formula  symmetry  system  functional  remark  mean Fermi velocity vF [×10⁵ m/s]
Zr5Al4  P63/mcm  DFT-r2SCAN optimised crystal structure  r²SCAN + SOC  -  3.12
pyrite-type PtSb2  Pa-3  DFT-r2SCAN optimised crystal structure  DFT (PBEsol)  it has a gap, or nearly one, in some functional, so may be no metal  4.01
TaRuTe4  Pmn21  r2SCAN structure, axes a < b < c  r²SCAN + SOC  without dispersion, so weakly bound layers or chains may lie too far apart  2.76
CaIr2Ge2  I4/mmm  DFT-r2SCAN optimised crystal structure  DFT (PBEsol)  -  6.89
Nb2OsB2  P4/mnc  DFT-r2SCAN optimised crystal structure  LAK  -  3.32
Al2Y  Fd-3m  r2SCAN structure  r²SCAN + SOC  -  4.95
NbNiAs  Pnma  crystal structure from r2SCAN, cell edges b, a, c in order of increasing length  HSE06 hybrid DFT  -  5.57
Pd3Bi2S2  I213  DFT-r2SCAN optimised crystal structure  LAK  -  6.72
BaRhGe3  I4mm  DFT-r2SCAN optimised crystal structure  r2SCAN meta-GGA  -  6.45
TiRuGe  Ima2  crystal structure from r2SCAN, cell edges c, a, b in order of increasing length  DFT (PBEsol)  -  2.37
B2 LuAu  Pm-3m  r2SCAN structure  r²SCAN + SOC  -  8.34
KAg2  P63/mmc  r2SCAN structure  LAK  -  8.86
orthorhombic BaNi2P4  -  relaxed using the r2SCAN functional, a the shortest axis and c the longest  r2SCAN meta-GGA  -  5.75
LaGaBi2  P6/mmm  DFT-r2SCAN optimised crystal structure  LAK  without dispersion, so weakly bound layers or chains may lie too far apart  7.76
La2InSi2  Pbam  crystal structure from r2SCAN, cell edges c, a, b in order of increasing length  r²SCAN + SOC  -  4.40
Mo6SbS8  R-3  DFT-r2SCAN optimised crystal structure  HSE06 hybrid DFT  -  2.33
Pt9Cu3B5  P-62m  DFT-r2SCAN optimised crystal structure  HSE06 hybrid DFT  -  6.08
Ni2SbTe2  P63/mmc  r2SCAN structure  DFT (PBEsol)  without dispersion, so weakly bound layers or chains may lie too far apart  4.75
Hf2CoP  P21/m  crystal structure from r2SCAN, cell edges b, a, c in order of increasing length  HSE06 hybrid DFT  -  4.80
Ta3B2  P4/mbm  DFT-r2SCAN optimised crystal structure  LAK  -  7.09
inverse perovskite Ba3PbO  Pm-3m  DFT-r2SCAN optimised crystal structure  LAK  without dispersion, so weakly bound layers or chains may lie too far apart; its Fermi surface is small, so slight doping could change this greatly; it has a gap, or nearly one, in some functional, so may be no metal  4.71
BaRh2Ge2  I4/mmm  DFT-r2SCAN optimised crystal structure  DFT (PBEsol)  -  5.95
D03 Ni3Sb  -  DFT-r2SCAN optimised crystal structure  LAK  the lattice has imaginary phonons at 295 K in one or more functionals  5.79
WBe12  I4/mmm  r2SCAN structure  LAK  -  8.45